Computed values

According to MACE-MPA-0 (machine-learned potential), a neutral O interstitial in Ba2PdO3 [Immm] (30-atom cell, from the pure elements) (remark: doubtful) has a formation energy of -0.49 eV. At the rSCAN level, a neutral Ga-on-P antisite (next to 1 Al and 3 Ga) in Al2GaP3 [P3m1] (24-atom cell, from the pure elements) (remark: doubtful: it includes the strain energy of another functional's geometry) shows a formation energy of 2.76 eV. According to MACE-MPA-0 (machine-learned potential), a neutral V_Si center (site 12 of 15) in ordered Ge0.0625Si0.9375 [Cm] (in the silicon-rich limit, using a cell of 48 atoms) has a formation energy of 2.18 eV. According to DFT-r2SCAN, a neutral Si_W center in MoW2Si6 [Fmmm] (27-atom supercell, referenced to the pure elements) has a formation energy of 5.15 eV. According to MACE-MPA-0+D3(BJ) (machine-learned potential), a neutral Cu interstitial in monoclinic HfO2 [P21/c] (24-atom cell, O-rich) has a formation energy of 3.51 eV. According to DFT (LDA), a neutral V_Al center (site 2 of 2) in ordered Ga0.6Al0.4N [R3m] (40-atom supercell, referenced to the pure elements) (remark: doubtful: it includes the strain energy of another functional's geometry) has a formation energy of 9.51 eV. According to DFT-PBEsol, a neutral V_N center in ordered Hf0.5Zr0.5N [R-3m] (28-atom supercell, referenced to the pure elements) has a formation energy of 3.56 eV. At the MACE-MPA-0 (machine-learned potential) level, a neutral V_Ni center (14-fold site) in Ni20B6Sn3 [Fm-3m] (29-atom supercell, referenced to the pure elements) shows a formation energy of 0.95 eV. At the rev-vdW-DF2 level, a neutral V_W center (site 1 of 2) in ReMoW2S8 [Pmm2] (24-atom supercell, referenced to the pure elements) (remark: doubtful: it includes the strain energy of another functional's geometry) shows a formation energy of 5.82 eV. At the DFT-PBE level, a neutral H_i center in PbCaTe2 [P4/mmm] (32-atom supercell, referenced to the pure elements) (remark: doubtful) shows a formation energy of 1.40 eV. At the r2SCAN+D3(BJ) level, a neutral V_As center (next to 1 Al and 3 Ga) in AlGa2As3 [Cm] (30-atom supercell, referenced to the pure elements) (remark: doubtful: it includes the strain energy of another functional's geometry) shows a formation energy of 4.33 eV. At the DFT-PBEsol level, a neutral V_Al center (site 2 of 2) in Al2GaScO6 [Cm] (30-atom supercell, referenced to the pure elements) (remark: doubtful: the run may have ended in a false, metastable or unconverged electronic or spin state) shows a formation energy of 12.78 eV.